Simulation summary

Li4(OH)3Cl (P21/m), p-type carriers | HSE06 with spin–orbit coupling (remark: The holes are so heavy that they may hop rather than move in bands, which the calculation assumes) | Seebeck coefficient at 300 K (doping 1e+18 per cm³) 755 μV/K | Seebeck coefficient at 300 K (doping 1e+19 per cm³) 557 μV/K | Seebeck coefficient at 300 K (doping 1e+20 per cm³) 362 μV/K | Seebeck coefficient at 300 K (doping 1e+21 per cm³) 186 μV/K
thoria (ThO2) (Fm-3m), at 600 K | DFT-r2SCAN | frequency below which heat is carried in 100 nm grains (50%) 121 cm-1 | frequency below which heat is carried in 100 nm grains (90%) 361 cm-1
SrBiCuOSe2 (P21/m) | HSE06 with spin–orbit coupling | undoped carriers of each sign (900 K) 5.7e+16 per cm³
quartz-type boron arsenate (P3121), at 600 K | DFT-r2SCAN | frequency below which heat is carried in 100 nm grains (50%) 83 cm-1 | frequency below which heat is carried in 100 nm grains (90%) 209 cm-1